Calculated properties

PBEsol run on Sc2O3 (space group Pbcn), on the lattice of In2O3 finished: mean electron mass = 1.58 electron masses
r2SCAN-L run on potassium niobate (space group Amm2, orthorhombic) (remark: doubtful: a reported test of magnetic order or of stability may not show what is said of it) finished: mean electron mass = 0.54 electron masses
HSE06 run on SiC2N4 (space group Pn-3m, cubic), biaxially strained by +2% in the (001) plane (remark: doubtful) finished: mean electron mass = 1.39 electron masses
TASK run on mercury selenide (space group P3_221, trigonal), +1.6% [1-100] uniaxial strain finished: mean electron mass = 0.52 electron masses [experiment: unstrained HgSe (zinc blende, F-43m): electron mass 0.03 m_e]